Simulation summary

[SCAN] dry ice (carbon dioxide) (remark: doubtful: it includes the strain energy of another functional's geometry): E − E(Cmce) = -8.25 meV per atom